triclinic LiBrCl₄ in P1̄ was studied in r2SCAN+rVV10 shifted to the HSE06 gap, where its refractive index n at 55° from [100] (λ = 589 nm) equals 1.61, its refractive index at 589 nm for light polarized at 26° to b equals 2.50 and its n(589 nm) at 11° from c equals 2.80. rhombohedral Y₂MgIrO₆ in R3 was studied in r2SCAN, where its electron DOS effective mass equals 9.2 mₑ, its NC (300 K) equals 7e+20 cm⁻³, its ΔE to next CB (same spin) equals 2.64 eV, its effective mass of a hole (m*h) equals 3.9 mₑ, its hole DOS mass mdh equals 3.6 mₑ and its NV (300 K) equals 1.7e+20 cm⁻³. Within r2SCAN, hexagonal Nb₅N₆ in P6₃/mcm is found to have a bulk modulus B0 of 288 GPa. Within r2SCAN, Sc6Rh5 in Immm is found to have a resistivity × MFP, worst axis of 19.6 ×10⁻¹⁶ Ω m². monoclinic ordered Rb₀.₅Na₀.₅VO₃ in C2/c was studied in r2SCAN, where its average Bader charge of Rb equals 0.88 e, its average Bader charge of Na equals 0.90 e, its average Bader charge of V equals 2.25 e and its average Bader charge of O equals -1.05 e. Within r2SCAN, Zr4CoCu3 in Pmm2 is found to have a per-atom electron population of the occupied Zr(4d) states of 3.2, a mean energy of the filled zirconium 4d states measured from the Fermi level of -1.96 eV, a per-atom electron population of the occupied Co(3d) states of 7.8, a mean energy of the filled cobalt 3d states measured from the Fermi level of -2.10 eV, a per-atom electron population of the occupied Cu(3d) states of 9.6 and a mean energy of the filled copper 3d states measured from the Fermi level of -3.67 eV. Within r2SCAN, tetragonal CeNi₉Si₄ in I4/mcm is found to have a per-atom electron population of the occupied Si(3p) states of 3.0 and a mean energy of the filled silicon 3p states measured from the Fermi level of -4.57 eV. orthorhombic La₃GeS₆ in Cmc2₁ was studied in HSE06, where its calculated direct gap Eg^dir equals 0.80 eV. orthorhombic HfIr₆Zn₅ in Cmmm was studied in r2SCAN, where its ε2 at 3 eV excluding the intraband (Drude) term equals 14 and its ε2 at 5 eV excluding the intraband (Drude) term equals 8.5. Within r2SCAN+rVV10 shifted to the HSE06 gap, cubic KUS₃ in Pm3̄m is found to have a direct absorption coefficient at 589 nm of 29 per μm and a photovoltaic efficiency limit of a 0.5 μm film from direct optical transitions of 30.4 %. Within r2SCAN, monoclinic Ag₆Au₅Zn in C2/m is found to have a DOS at EF with SOC of 0.28 per eV per atom. Within r2SCAN, tetragonal TaNbNiPd in P4mm is found to have an ε2 at 0.5 eV excluding the intraband (Drude) term of 30, an ε2 at 0.75 eV excluding the intraband (Drude) term of 29, an ε2 at 1 eV excluding the intraband (Drude) term of 39, an ε2 at 1.25 eV excluding the intraband (Drude) term of 33, an ε2 at 1.5 eV excluding the intraband (Drude) term of 25 and an ε2 at 2 eV excluding the intraband (Drude) term of 29. Within r2SCAN, rhombohedral Ca₃Rh₇Ga₂ in R3̄m is found to have a formation energy of -0.58 eV/atom. tetragonal C₃H₆N₂O in I4₁/a was studied in r2SCAN+rVV10 shifted to the HSE06 gap, where its static refractive index n(0) equals 1.64, its high-frequency relative permittivity equals 2.70, its refractive index at a wavelength of 589 nm equals 1.66, its long-wavelength birefringence equals 0.126, its birefringence (λ = 589 nm) equals 0.132 and its Abbe number equals 57. Within r2SCAN, tetragonal Na₃Ba(O₂)₄ in I4/mmm is found to have an electric field gradient (EFG) Vzz at barium nuclei of 6.65 ×10²¹ V/m², an asymmetry parameter η of the Ba EFG tensor of 0.00, a magnitude of e²qQ/h at the Ba site of 38.0 MHz, a highest Ba NQR frequency of 19.0 MHz, an electric field gradient (EFG) Vzz at oxygen nuclei of 24.6 ×10²¹ V/m² and an asymmetry parameter η of the O EFG tensor of 0.14. Within r2SCAN, triclinic Au₃Ge₂ in P1̄ is found to have a resistivity × MFP, worst axis of 18.6 ×10⁻¹⁶ Ω m². cubic Pd₆Ag₂P in Fm3̄m was studied in r2SCAN, where its small-sphere absorption in water over the 400–700 nm range equals 21 μm²/μm³ and its small-sphere absorption in water over the 700–1350 nm range equals 6.0 μm²/μm³. Within r2SCAN, cubic Hf₆Ru₇Ga₁₆ in Fm3̄m is found to have an average Bader charge of Hf of 1.51 e, an average Bader charge of Ru of -1.12 e and an average Bader charge of Ga of -0.07 e. Li2UF6 in P-31m was studied in HSE06, where its calculated energy band gap equals 3.66 eV. RbBa2NpS5 in Immm was studied in r2SCAN+rVV10, where its formation energy equals -1.93 eV/atom. C26H20CoN10S2 in C2/m was studied in r2SCAN+rVV10, where its per-atom electron population of the occupied Co(3d) states equals 7.2, its occupied Co 3d band center relative to the valence band maximum equals -1.87 eV, its per-atom electron population of the occupied C(2p) states equals 2.6, its occupied C 2p band center relative to the valence band maximum equals -6.01 eV, its per-atom electron population of the occupied N(2p) states equals 3.3 and its occupied N 2p band center relative to the valence band maximum equals -5.61 eV. Within r2SCAN, monoclinic CaLa₂Pd₄Ga₂ in C2/m is found to have a calcium 3d density of states at the Fermi energy per eV per calcium atom of 0.29, a lanthanum 5d density of states at the Fermi energy per eV per lanthanum atom of 0.92, a lanthanum 4f density of states at the Fermi energy per eV per lanthanum atom of 0.086, a palladium 4d density of states at the Fermi energy per eV per palladium atom of 0.22, a gallium 4s density of states at the Fermi energy per eV per gallium atom of 0.045 and a gallium 4p density of states at the Fermi energy per eV per gallium atom of 0.71. Within r2SCAN, rhombohedral BaCu₂Ga in R3̄m is found to have a N(EF) of 0.45 per eV per atom. Within r2SCAN+rVV10, tetragonal Na₃Cl in P4/mmm is found to have a formation energy of -0.93 eV/atom.